According to HSE06 hybrid DFT, a Mo interstitial in CuAu-I Ga₀.₅Al₀.₅As (chemically ordered alloy, elemental reservoirs (Δμi = 0 for all species)) (remark: a lower state may be missing; a hybrid suits this metal reservoir poorly; not checked against measurements) has a formation energy with the Fermi level at midgap of 3.12 eV, a favoured charge state with the Fermi energy at the middle of the band gap of 0.00 e, an E_form at the VBM (q = +2) of 1.83 eV, an E_form at the VBM (q = +1) of 2.21 eV and an E_form at the VBM (q = 0) of 3.12 eV.
According to r2SCAN with HSE06 band edges, a La-on-Si substitution in 4H-silicon carbide (site 2a, first shell 4 × C at 1.88 Å on average, μi = μi(elemental)) (remark: not converged with the cell's size; not checked against measurements) has a formation energy with the Fermi level at midgap of 5.60 eV and a favoured charge state with the Fermi energy at the middle of the band gap of -1 e.
At the rev-vdW-DF2 with HSE06 band edges level, a Be-on-Zr substitution in monoclinic zirconia (space group P2₁/c, #14) (chemical potentials referenced to the elemental phases) (remark: not checked against measurements) shows a formation energy with the Fermi level at midgap of 5.45 eV and a favoured charge state with the Fermi energy at the middle of the band gap of -2 e.
According to r2SCAN with HSE06 band edges, a Cu-on-B substitution in c-boron nitride (chemical potentials referenced to the elemental phases) (remark: not converged with the cell's size; not checked against measurements) has a formation energy with the Fermi level at midgap of 7.84 eV and a favoured charge state with the Fermi energy at the middle of the band gap of -1 e.
According to r2SCAN with HSE06 band edges, a Ti-on-Al substitution in Al₇BN₈ (space group Cm, #8) (ordered alloy, Wyckoff position 4b coordinated by 4 N atoms at 1.90 Å on average, using elemental reservoirs) (remark: not checked against measurements) has a formation energy with the Fermi level at midgap of 0.25 eV and a favoured charge state with the Fermi energy at the middle of the band gap of 1 e.
According to r2SCAN with HSE06 band edges, an Al-on-Hf substitution in ordered Hf₀.₅Zr₀.₅O₂ (space group Cmmm, #65) (chemical potentials referenced to the elemental phases) (remark: not checked against measurements) has a formation energy with the Fermi level at midgap of 3.18 eV and a favoured charge state with the Fermi energy at the middle of the band gap of -1 e.
According to HSE06 hybrid DFT, a Ge-on-La substitution in hexagonal lanthanum oxide (space group P3̄m1, #164) (chemical potentials referenced to the elemental phases) (remark: a hybrid suits this metal reservoir poorly; not checked against measurements) has a formation energy with the Fermi level at midgap of 4.99 eV, a favoured charge state with the Fermi energy at the middle of the band gap of 1 e, an E_form at the VBM (q = +1) of 2.35 eV and an E_form at the VBM (q = -1) of 9.14 eV.
At the r2SCAN with HSE06 band edges level, interstitial Ni in GeSi3 (space group P-4m2) (an ordered alloy, with the pure elements as reservoirs) (remark: a lower state may be missing; not checked against measurements) shows a formation energy with the Fermi level at midgap of 0.88 eV and a favoured charge state with the Fermi energy at the middle of the band gap of 0.00 e.
According to r2SCAN+rVV10 with HSE06 band edges, interstitial W in As2Se3 (space group C2/m) (with the pure elements as reservoirs) (remark: a lower state may be missing; not checked against measurements) has a formation energy with the Fermi level at midgap of 1.68 eV and a favoured charge state with the Fermi energy at the middle of the band gap of 2 e.
According to rev-vdW-DF2 with HSE06 band edges, an As interstitial in rhombohedral barium titanate (chemical potentials referenced to the elemental phases) (remark: a lower state may be missing; not checked against measurements) has a formation energy with the Fermi level at midgap of 4.18 eV and a favoured charge state with the Fermi energy at the middle of the band gap of 3 e.